GaAlSb2 (Pmn21), (100) surface, 13.0 Å film | HSEsol+SOC | ionization potential (IP): 4.96 eV
orthorhombic HgCdOSe(100) slab (No. 29), 10.0 Å thick film | PBEsol | ionization potential (IP): 5.49 eV
In2Ga2S3Se (Cm), sheet, 1 layer | HSE06+D3 (remark: doubtful) | ionization potential (IP): 6.74 eV
trigonal AlCaSiH(112̄0) slab (No. 156), 8.2 Å thick film | AM05 | ionization potential (IP): 3.89 eV
monoclinic yttrium niobium oxide YNbO₄(010) slab (No. 13), 16.2 Å thick film | BEEF-vdW | ionization potential (IP): 7.35 eV
hexagonal strontium telluride SrTe(101̄0) slab (No. 194), 4.0 Å thick film | HSE06 | ionization potential (IP): 5.01 eV
monoclinic Zn₃CdS₃Se(010) slab (No. 8), 9.8 Å thick film | HSE06 | ionization potential (IP): 6.67 eV
trigonal InSiS₃ (No. 162), 2D form, layer count 2 | MS1 | ionization potential (IP): 6.52 eV
monoclinic yttrium tin telluride Y₂SnTe₄(001) slab (No. 12), 20.3 Å thick film | GAM | ionization potential (IP): 4.81 eV
PbFCl-type PbFI, 2D form, 1-layer | HSEsol | ionization potential (IP): 7.19 eV
Sr2MgS3 (P-3m1), (10-10) surface, 3.5 Å film | HSE06 | ionization potential (IP): 4.15 eV
NaCoF3 (Cmcm), (110) surface, 5.7 Å film | r2SCAN+rVV10 | ionization potential (IP): 4.92 eV
magnesium zinc oxide Mg₂ZnO₃, (001)-oriented film, slab thickness ca. 13 Å, Miller indices {100} referred to the underlying cubic lattice | BLYP | ionization potential (IP): 4.64 eV
rhombohedral mercury bismuth arsenide HgBiAs(112̄0) slab (No. 160), 6.0 Å thick film | SG4 | ionization potential (IP): 4.29 eV
tetragonal PH₄I (No. 129), 2D form, 1-layer | TASK | ionization potential (IP): 6.45 eV
CuIn2AsS2 (I-4m2), (100) surface, 8.1 Å film | rev-vdW-DF2 | ionization potential (IP): 4.95 eV
CdZnS2 (Pmn21), (100) surface, 7.9 Å film | r2SCAN | ionization potential (IP): 6.39 eV
MnC2O6 (R-3), sheet, 2 layers | LDA | ionization potential (IP): 8.06 eV
rhombohedral cobalt iodide CoI₃ (No. 148), 2D form, layer count 3 | r2SCAN | ionization potential (IP): 5.71 eV
baddeleyite-type TiO₂(010) slab (No. 14), 4.9 Å thick film | HSE06 | ionization potential (IP): 7.71 eV [measured: TiO2 (anatase, I41/amd): ionisation energy 7.3 eV (valence band maximum relative to vacuum)]
ZnBi2F12, sheet | HSE06 | ionization potential (IP): 12.23 eV
monoclinic silver cadmium indium selenide AgCdInSe₃(010) slab (No. 8), 10.7 Å thick film | PBEsol+D3 | ionization potential (IP): 5.51 eV
orthorhombic gadolinium copper oxide GdCuO₃(100) slab (No. 62), 6.2 Å thick film | HSE06 | ionization potential (IP): 6.66 eV
hexagonal HNiOCl(112̄0) slab (No. 186), 6.6 Å thick film | HSE06 | ionization potential (IP): 7.85 eV
cadmium oxide CdO, (101)-oriented film, thickness of about 10 Å, with substitution of the outermost Cd by Zn | HSE06 | ionization potential (IP): 6.60 eV
Al5As2Sb3 (R3m), (11-20) surface, 8.4 Å film | r2SCAN | ionization potential (IP): 5.27 eV
monoclinic titanium tantalum oxide TiTaO₄(010) slab (No. 13), 11.3 Å thick film | r2SCAN+D3(BJ)-ATM | ionization potential (IP): 4.24 eV
orthorhombic Cd₃S₂Se(010) slab (No. 43), 18.8 Å thick film | PBEsol | ionization potential (IP): 5.88 eV
orthorhombic Ba₂MgBi₂ intermetallic (No. 36), (110) surface, 9.6 Å thick film | HSEsol | ionization potential (IP): 3.09 eV
Cs2CaF4 (I4/mmm), (001) surface, 14.7 Å film | vdW-DF3-opt2 | ionization potential (IP): 6.23 eV
triclinic MnAs₂F₁₂ (No. 2), 2D form, layer count 2 | r2SCAN | ionization potential (IP): 8.58 eV
Ge₆SnSe₈, neutral antisite Sn on the Se sublattice (Sn_Se) (next to 2 Ge and 1 Sn) in a sheet, 30-atom supercell | GAM | ionization potential (IP): 4.71 eV